crystal	symmetry	system	theory	remark	result
W2SnS4Se2	-	neutral vacant W site (next to 3 S and 3 Se) in a sheet, 27-atom cell	PBE0@PBE	doubtful	ionization energy 6.15 eV
Nb2Ru	-	thin film exposing the (001) face, about 10 Å thick, with Ta for the outermost Nb	PBEsol	-	work function 4.25 eV
IrSn4	Ccce	(010) facet, 17.2 Å film	r2SCAN	doubtful	density of states within about 0.2 eV of the Fermi level 0.312 states/eV per atom
IrGe2	Fm-3m	-	PET-OMAD-S (machine-learned potential)	-	bulk modulus 161 GPa
VRuIrGa	F-43m	(110) surface, 8.5 Å film	BEEF-vdW	-	net moment 0.03 μB/atom
Bi4Se3O4	Amm2	-	HSE06	-	energy of formation -0.77 eV/atom
Ba2InSbO6	Fm-3m	Ga substituting for In, 1 in 4	r2SCANh	-	calculated widest gap near the Fermi level 2.247 eV; calculated gap between filled and empty levels 2.247 eV
PtNi3Zn4	Pmmm	neutral H interstitial, 32-atom cell	r2SCAN	-	density of states within about 0.4 eV of the Fermi level 0.307 states/eV per atom
Sc4Pd4SnPb	P4/m	-	HSE06	-	energy of formation -0.99 eV/atom
Cu5Sn	R32	-	r2SCAN	-	density of states within about 0.4 eV of the Fermi level 0.279 states/eV per atom
TaNiSi	R-3m	(10-11) surface, 9.9 Å film	r2SCAN	-	surface energy 2.34 J/m2
CoNi2Sn4	C2/m	(001) facet, 5.0 Å film	PBEsol	-	work function 4.27 eV
MnAl6	Cmcm	Mo on the Mn site, 1 in 4	r2SCAN	-	density of states within about 0.4 eV of the Fermi level 0.341 states/eV per atom
CsMg2Zn2As3	Pmmm	Li on the Zn site, 1 in 8	mBJ	-	calculated widest gap near the Fermi level 1.637 eV; calculated gap between filled and empty levels 0.000 eV
Zr2CoNi	P2_1/m	(100) facet, 9.8 Å film	rVV10	doubtful: it includes the strain energy of another functional's geometry	surface energy 1.76 J/m2
MnSnSe4	P2/m	nanosheet, 1 layer	r2SCAN+rVV10	-	net moment 0.50 μB/atom
Ga4Al3In3P4Sb6	Cm	-	PBEsol	-	calculated band gap 0.00 eV
SnPtS3Se	Cm	nanosheet, 3 layers	HSE06+D3(BJ)	-	calculated band gap 1.92 eV
TaMnCoAl	F-43m	-	PBEsol	-	longitudinal speed of sound in a polycrystal 6.188 km/s; transverse speed of sound in a polycrystal 3.529 km/s; elastic Debye temperature 500.7 K
IrPtTe6	R-3	-	PET-OMat-S (machine-learned potential)	-	shear modulus (Hill average) 33.10 GPa; Young's modulus (Hill average) 85.44 GPa; elastic constant C11 120.1 GPa; elastic constant C12 42.29 GPa; elastic constant C13 47.07 GPa; elastic constant C33 100.1 GPa
Ti8Si	I4/mmm	(100) surface, 12.9 Å film	HSE06	-	work function 3.71 eV
Rb2KMnF6	I4/m	-	LDA	-	largest spin moment on one atom 3.814 μB
FrAsH	C2/m	(010) facet, 8.6 Å film	PBEsol	-	surface energy 0.38 J/m2
Mn4FePtNi4	P4/m	(110) surface, 9.4 Å film	PBEsol	-	density of states within about 0.2 eV of the Fermi level 0.674 states/eV per atom; spin polarisation near the Fermi level -38.39 %; largest spin moment on one atom 3.916 μB